DFT results

With LDA, we obtain for lithium zinc phosphide in P4/nmm, #129 a hole mass (harmonic mean over directions) of 0.318 m_e. With BEEF-vdW, we obtain for InYS3 in R3c, #161 (remark: doubtful) a hole mass (harmonic mean over directions) of 1.197 m_e. With EV93, we obtain for HfSiC2 in P63mc, #186 a hole mass (harmonic mean over directions) of 0.505 m_e. Calculations on InYSe2 in R-3m, #166 with r²SCAN yield a hole mass (harmonic mean over directions) of 0.232 m_e. With GGA-PBEsol, we obtain for AlGa3In2P6 in Pmm2, #25 a hole mass (harmonic mean over directions) of 0.350 m_e, a shear modulus (Hill average) of 43.18 GPa, a Young's modulus (Hill average) of 109.4 GPa, a Poisson's ratio (Hill average) of 0.267 and a Vickers hardness (empirical estimate) of 6.520 GPa. Calculations on KNaYScSe4 in P2/m with AM05 yield a hole mass (harmonic mean over directions) of 0.398 m_e. With GGA-PBEsol, we obtain for V2InYO8 in I-4, #82 a hole mass (harmonic mean over directions) of 2.269 m_e, a shear modulus (Hill average) of 48.97 GPa, a Young's modulus (Hill average) of 133.1 GPa, an elastic constant C11 of 251.4 GPa and an elastic constant C12 of 137.3 GPa. With GGA-PBEsol, we obtain for ZrSi3C4 in R3m a hole mass (harmonic mean over directions) of 0.701 m_e. Calculations on Al2AgS3I in Cm, #8 with r²SCAN (remark: doubtful) yield a hole mass (harmonic mean over directions) of 1.030 m_e. Calculations on TeSeO4 in Pmc21, #26 with SCAN+rVV10 yield a hole mass (harmonic mean over directions) of 1.933 m_e. Calculations on rock-salt potassium chloride in Fm-3m, #225 (lattice fixed to that of TlCl) with WC yield a hole mass (harmonic mean over directions) of 1.707 m_e. With r2SCAN+D3(BJ), we obtain for Au2MgGeS2Se2 in C2, #5 a hole mass (harmonic mean over directions) of 0.410 m_e.